Simulation summary

| compound | symmetry | case | functional | remark | result |
|---|---|---|---|---|---|
| PbSiO₃ | Pm3̄m, #221 | +1.6% biaxial strain in the (111) plane | WC | - | mean electron effective mass 0.27 electron masses |
| ordered InSe₀.₅S₀.₅ | - | two-dimensional structure, +1% uniaxial strain in its plane, at right angles to a shortest lattice vector | GGA-PBEsol | without LO-TO splitting | highest zone-center phonon frequency 286 cm⁻¹ |